{"compound": "In3Te", "space_group": "R-3m", "method": "r2SCAN+rVV10+SOC", "density of states within about 0.4 eV of the Fermi level [states/eV per atom]": 0.402}
{"compound": "palladium", "system": "substitutional W (W_{Pd}), substituted fraction x = 1/27", "method": "HSEsol", "density of states within about 0.4 eV of the Fermi level [states/eV per atom]": 1.011}
{"compound": "Zr4NiSn", "space_group": "P4/mcc", "system": "Pb substituting for Sn, 1 in 4", "method": "r2SCAN+SOC", "density of states within about 0.4 eV of the Fermi level [states/eV per atom]": 1.101}
{"compound": "Ca2Ga2Al5", "space_group": "P4/mmm", "method": "vdW-DF-cx", "density of states within about 0.4 eV of the Fermi level [states/eV per atom]": 0.331}
{"compound": "ZrIrGe", "space_group": "Pnma", "method": "HSE", "density of states within about 0.4 eV of the Fermi level [states/eV per atom]": 0.435, "shear modulus (Hill average) [GPa]": 105.8, "Young's modulus (Hill average) [GPa]": 270.7, "Poisson's ratio (Hill average)": 0.280, "longitudinal speed of sound in a polycrystal [km/s]": 5.399, "transverse speed of sound in a polycrystal [km/s]": 2.987}
{"compound": "W4CoCuAl10", "space_group": "Pmmm", "system": "Ge dopant on an Al site (Ge_{Al}) (next to 6 Al, 1 Co, 1 Cu and 4 W), 5% Ge doping", "method": "r²SCAN", "density of states within about 0.4 eV of the Fermi level [states/eV per atom]": 0.242, "spin polarisation near the Fermi level [%]": -32.60, "net spin moment of the cell [μB]": 3.539, "largest spin moment on one atom [μB]": 1.675}
{"compound": "RuPt4NiGe4", "space_group": "Amm2", "method": "r²SCAN", "density of states within about 0.4 eV of the Fermi level [states/eV per atom]": 0.454}
{"compound": "W5Mo", "space_group": "P4/mmm", "method": "r2SCAN+SOC", "density of states within about 0.4 eV of the Fermi level [states/eV per atom]": 0.428}
{"compound": "CaPd2Sb", "space_group": "Pnma", "system": "Ta dopant on a Ca site (Ta_{Ca}), substituted fraction x = 1/8", "method": "r²SCAN", "density of states within about 0.4 eV of the Fermi level [states/eV per atom]": 0.320}
{"compound": "Hf5Ta2C7", "space_group": "P-1", "system": "neutral missing C atom (V_{C}) (next to 3 Hf and 3 Ta), 28-atom supercell", "method": "r²SCAN", "density of states within about 0.4 eV of the Fermi level [states/eV per atom]": 0.205}
{"compound": "Mn2FePtNi6Pd2", "space_group": "P1", "method": "r2SCAN+rVV10", "density of states within about 0.4 eV of the Fermi level [states/eV per atom]": 0.531, "spin polarisation near the Fermi level [%]": -41.95, "largest spin moment on one atom [μB]": 3.844}
{"compound": "Pd5Sn", "space_group": "R32", "method": "GGA-PBEsol", "density of states within about 0.4 eV of the Fermi level [states/eV per atom]": 0.750}